[ωB97M-V//r²SCAN+rVV10] amorphous HfO2 with 6.7 OH/nm², reaction O-H* + Hf(MeCp)2Me2 → O-Hf(MeCp)2Me* + CH4 (Hf(MeCp)2Me2 = dimethylbis(methylcyclopentadienyl)hafnium) at a full inhibitor layer of acetylacetone (enol) (bound by Hacac + OH* → C5H7O2* + H2O; 3.3 per nm²), less one molecule per cell,, 1.19 nm² surface unit cell (remark: not checked against measurements; a surface atom is drawn up, over an unknown barrier; one patch of a glass that a learned potential made): reaction energy to the adsorbed products, relative to the separated reactants = -1.02 eV, energy of the separated products relative to the separated reactants = -0.88 eV